Computed values

compound  space group  functional  remark  result
GaAs:Be ([Be] = 10^20.18 cm⁻³, growth temperature 900 °C, anion share 0.6)  -  VASP (PBEsol)  in holes, at the solubility limit  log10 of the doping limit per cm³ 20.85
Ba2As2O7  Pnma  DFT-r2SCAN  -  density 4.51 g/cm³; energy above competing phases 7 meV/atom; cohesive energy 4.97 eV/atom